Simulation summary

formula; symmetry; theory; result
Ir₂Y₅Ge; I4/mcm; r²SCAN; electrons outside the atoms per formula unit 0.06
LiKRb₂Br₄; Imma; r2SCAN+rVV10; "electron density of states mass 0.39 m_e; effective density of conduction states at 300 K 6e+18 per cm³; distance to the next conduction band 0.98 eV; hole mass 3.4 m_e; hole density of states mass 5.8 m_e; effective density of valence states at 300 K 3.5e+20 per cm³"
LaAgP2Se6; P-31c; r2SCAN+rVV10; energy of formation -0.66 eV per atom
Fr₃LaP₂O₈; P3̄m1; HSE06; computed band gap 5.86 eV
Mn₃CaN₃; P2₁/m; HSE06; computed band gap 0.00 eV
In₂CdSiAs₄; I4̄2m; r2SCAN+rVV10; "electron density of states mass 0.051 m_e; effective density of conduction states at 300 K 2.9e+17 per cm³; distance to the next conduction band 0.99 eV; hole mass 0.48 m_e; hole density of states mass 0.94 m_e; effective density of valence states at 300 K 2.3e+19 per cm³"
double perovskite OsFeCa₂O₆; -; r2SCAN+U; bulk modulus 180 GPa
GaHf₂Si; P2₁/m; r²SCAN; volume 17.7 Å³ per atom
SnIrNiZr; F4̄3m; r²SCAN; "wavelength (dip in reflectance) 480 nm; reflectance (dip in reflectance) 40 %"
Ag2BiGaS4; Pmn21; r2SCAN shifted to the HSE06 gap; "computed onset above band gap 0.46 eV; onset of direct absorption at 10 per μm 2.79 eV; direct absorption at 589 nm 0.00 per μm; efficiency of an ideal solar cell 0.5 μm thick by direct absorption 12.2 %"
Y₂LaCs₃S₆; C2/m; r2SCAN+rVV10; energy of formation -2.18 eV per atom
IrNi₃Mg₂; R3̄m; r²SCAN; "plasma frequency 4.07 eV; rms Fermi velocity 3.38 ×10⁵ m/s; resistivity times mean free path 11.1 ×10⁻¹⁶ Ω m²; lowest plasma frequency 3.78 eV; highest plasma frequency 4.59 eV; resistivity times mean free path along best axis 9.18 ×10⁻¹⁶ Ω m²"